Computed values

Ba<sub>2</sub>ZrTiO<sub>6</sub> (#123), at 12 GPa; PET-OMAD-S (machine-learned potential); average volume per atom: 12.7 Å³/atom
RhCo (R-3m); PBEsol; total magnetic moment per atom: 0.00 Bohr magnetons per atom
BiSbSe2Te (R3m); PBEsol; m<sub>h</sub>* (harmonic average over directions): 0.121 m₀
TiZr2TaSi4 (Pmm2), +1.6% uniaxial strain along [010]; PBE; average volume per atom: 16.7 Å³/atom